Na2BrCl (P4/mmm), (110) surface, 5.8 Å film
functional: PBE+D3
remark: doubtful: it includes the strain energy of another functional's geometry
surface energy: 0.29 J/m²

TiSnSe4 (Imma), (110) surface, 5.2 Å film
functional: r²SCAN
remark: doubtful: it includes the strain energy of another functional's geometry
surface energy: 0.24 J/m²

B3As2Sb (P3m1, trigonal), (11-20) facet, thickness t = 5.2 Å
functional: revTPSS
remark: doubtful: it includes the strain energy of another functional's geometry
surface energy: 1.28 J/m²

Zr3CN2 (P-3m1, trigonal), (10-10) facet, thickness t = 5.6 Å
functional: GGA-PBEsol
surface energy: 2.98 J/m²

MoTi (Pm-3m), (110) surface, 6.6 Å film
functional: PET-OMat-S (machine-learned potential)
surface energy: 1.93 J/m²

ordered Zr0.5Ti0.5N (Pmmn, orthorhombic), (010) facet, thickness t = 4.5 Å
functional: MACE-MPA-0 (machine-learned potential)
surface energy: 1.40 J/m²

Si2CGe (Pmn21, orthorhombic), (100) facet, thickness t = 8.4 Å
functional: r²SCAN
remark: doubtful: it includes the strain energy of another functional's geometry
surface energy: 0.71 J/m²

NbP (I41md, tetragonal), (110) facet, thickness t = 8.2 Å
functional: GGA-PBE
surface energy: 2.15 J/m²